formula; space group; method; remark; average volume per atom [Å³/atom]
TiIr2; Cmmm; vdW-DF; -; 15.3
wurtz-stannite Ag2CdSiS4; -; LDA; -; 21.0
MgIn2; C2/c; SevenNet-l3i5 (machine-learned potential); doubtful; 24.9
Sc3Rh2Pt; P4/mmm; r2SCAN; -; 16.9
MgZn2Se3; I-4m2; r2SCAN+D3(BJ); -; 23.5
K2Na2HgAs2; R-3m; PBEsol; -; 32.8
LiB6C; Amm2; HSE12s; -; 7.3
Li2MnTeO6; C2; r2SCAN; -; 10.7
ZrSn2Se6; P-31c; rev-vdW-DF2; -; 26.3
BAl3Sb2As2; Cmm2; PET-OMat-S (machine-learned potential); -; 23.9
Pu2ZnPd3; R-3m; PBEsol; -; 17.9
FeCo5Ni6; Immm; PET-OMat-S (machine-learned potential); -; 10.9